r2SCAN+rVV10 run on hydroxylated (-111) face of monoclinic-phase HfO2 bearing 2.3 terminal and 2.3 bridging OH groups per square nanometer, surface O atom (bonded to Hf, and to Hf of the adsorbate; level with the adsorbate-free surface's top heavy atom) beside the adsorbed product of the step (O)2Hf(NEtMe)2* + H2O → (O)2Hf(NEtMe)(OH)* + HNEtMe (earlier: Hf(NEtMe)4 binds at O-H and loses NEtMe as HNEtMe, then the grafted group loses NEtMe as HNEtMe to another O-H), areal coverage of 0.76 per square nanometer (remark: the product may have lower forms) finished: d(O–Hf) = 2.02 Å, oxygen–hafnium bond distance to the adsorbate = 1.91 Å